Calculated properties

La4Hf2ZrO12 [#148]
functional: PBE
remark: doubtful: it includes the strain energy of another functional's geometry
energy of mixing from La4Zr3O12 and La4Hf3O12 in the R-3 structure: 1.814 meV/atom